Calculated properties

TPSS run on ordered Mg0.5Zn0.5S0.25Te0.5Se0.25 (space group #6) finished: energy of mixing from Mg2Zn2STe3 and Mg2Zn2SSe3 in the Pmm2 structure = 5.748 meV/atom